{"compound": "(100) surface of TiN, bare before 2.8 N per nm² were replaced by O", "system": "recoil ejection of TiO from the surface, TiO with its bridging ligands kicked collectively along the outward normal, 3 Ti–N + 1 Ti–O + 4 O–Ti bonds to the surface, Ti depth 0.22 Å below the top atom, cell area 0.71 nm², 0 K", "method": "DFT (r2SCAN)", "mean length of its Ti-N bonds to the surface (before the kick) [Å]": 2.02, "length of its Ti-O bond to the surface (before the kick) [Å]": 2.19, "mean length of its O-Ti bonds to the surface (before the kick) [Å]": 2.22, "Ti-O bond length within the group (before the kick) [Å]": 2.19, "total Bader charge of the group (before the kick) [e]": 0.32, "Bader charge of the kicked Ti (before the kick) [e]": 1.74}